First-principles data

| Crystal | Symmetry | Case | Theory | Remark | Result |
|---|---|---|---|---|---|
| 3C-SiC | F-43m | N on C's site next to a vacancy of Si, 3C polytype, charge -1, spin 1, about C3v symmetry, nucleus: C with 4 Si at 1.87 to 1.91 Å, 2.97 Å from the atom with the most spin, mean of 3 alike | r2SCAN on HSE06 geometries | in a test radical the isotropic part was over 25% off the all-electron value | isotropic ¹³C hyperfine coupling a 6.33 MHz; axial ¹³C hyperfine coupling b (A∥ = a + 2b) 1.46 MHz |
| diamond (carbon) | - | substitutional Be dopant, charge 0, spin 1, about Cs symmetry, nucleus: C with 3 C at 1.50 to 1.52 Å and 1 Be at 1.61 Å, 2.74 Å from the atom with the most spin | PBEsol on HSE06 geometries | - | isotropic ¹³C hyperfine coupling a 3.93 MHz; axial ¹³C hyperfine coupling b (A∥ = a + 2b) 4.02 MHz; net spin on the atom (in its Voronoi cell) 0.070 electrons |